tetragonal ZrPtCuIn intermetallic [P4_2/mmc] | r2SCAN | mean density of states in a window of roughly ±0.4 eV centred on E_F: 0.399 states/eV per atom
orthorhombic TiMo intermetallic [Pmmm], (1+1) SL | EAM (force field) (remark: doubtful: it relaxed to a cell whose proportions differ from the given one's by over 8%) | volume per atom: 17.3 Å³/atom